Simulation summary

At the harmonic transition-state theory on rev-vdW-DF2 level, the reaction AlH2(acac)* → AlH2* + acac* on Al-terminated θ-CuAl2(001) (acac: acetylacetonate) (remark: this method missed its lab check on barriers; DFT didn't follow the whole path) shows a common logarithm of the reaction probability per molecule striking the surface from the gas at 300 °C of 0.0.

According to harmonic transition-state theory on optB88-vdW//rev-vdW-DF2, Rh(CH2CHCH2)3* → Rh(CH2CHCH2)2* + CH2CHCH2* on Rh(111) precovered with 5.1 H atoms/nm² (surface cell area 1.57 nm²) (remark: the same calculation in rev-vdW-DF2 missed its lab check on clean surfaces' barriers; any barrier to entering the layer is left out; only an estimate, as no saddle converged; may be too fast, as any rise to the separated fragments isn't counted) has a log10 γ (reaction probability per gas-phase collision with the surface, no blocking by the layer, 300 °C) of 0.0.

According to harmonic transition-state theory on rev-vdW-DF2, N2H4* → 2 NH2* on Cl-precovered Mo(110) (8.9 Cl/nm²) (surface cell area 1.12 nm²) (remark: this method missed its lab check on clean surfaces' barriers; the layer rearranges into a higher form than its reference, and a lower one may exist; any barrier to entering the layer is left out) has a log10 γ (reaction probability per gas-phase collision with the surface, no blocking by the layer, 300 °C) of -7.0.

According to harmonic transition-state theory on r2SCAN+rVV10//rev-vdW-DF2, the reaction Ru(cymene)(chd)* → Ru(cyclo[CH2CHCHCHCHCH])(cymene)* + H* on Ru(0001) precovered with 5.0 H per nm² (1.59 nm² cell, chd: 1,3-cyclohexadiene, cymene: p-cymene) (remark: the same calculation in rev-vdW-DF2 missed its lab check on clean surfaces' barriers; the search may have missed a lower arrangement of the layer; any barrier to entering the layer is left out; may be too fast, as any rise to the separated fragments isn't counted) has a log10 γ (reaction probability per gas-phase collision with the surface, no blocking by the layer, 300 °C) of 0.0.

According to harmonic transition-state theory on optB88-vdW//rev-vdW-DF2, the reaction Ir(EtCp)(cod)* → Ir(cyclo[CCH2CH2CHCHCH2CH2CH])(EtCp)* + H* on Ir(111) precovered with 3.7 NH per nm² (1.61 nm² cell, cod: 1,5-cyclooctadiene) (remark: the same calculation in rev-vdW-DF2 missed its lab check on clean surfaces' barriers; the search may have missed a lower arrangement of the layer; any barrier to entering the layer is left out; may be too fast, as any rise to the separated fragments isn't counted) has a log10 γ (reaction probability per gas-phase collision with the surface, no blocking by the layer, 300 °C) of 0.0.

At the harmonic transition-state theory on r2SCAN+rVV10//rev-vdW-DF2 level, Si2H6* → SiH3SiH2* + H* on O-precovered, Si-terminated tetragonal MoSi2(112) (7.3 O/nm²) (surface cell area 1.24 nm²) (remark: the same calculation in rev-vdW-DF2 missed its lab check on clean surfaces' barriers; the layer has a lower arrangement that the search missed; the surface itself rearranges; counts from the reactant's rearranged layer; may include a further rebuilding of the surface; a lower path may have been missed; any barrier to entering the layer is left out) shows a log10 γ (reaction probability per gas-phase collision with the surface, no blocking by the layer, 300 °C) of -1.8.